RPA on r2SCAN's orbitals run on K interstitial in a-HfO2, charge state +1, averaged over cells (remark: not checked against measurements; a learned potential made the glass; a lower path may be missing; may be too low, as a lower state was found; from 1 of 4 cells) finished: Δ(migration barrier) vs r2SCAN, 10 Å from the lowest-energy site = 0.16 eV
RPA on r2SCAN's orbitals run on Al interstitial in a-HfSiO4, charge state +3, averaged over cells (remark: not checked against measurements; a learned potential made the glass; a lower path may be missing; from 1 of 3 cells) finished: Δ(migration barrier) vs r2SCAN, 10 Å from the lowest-energy site = 0.07 eV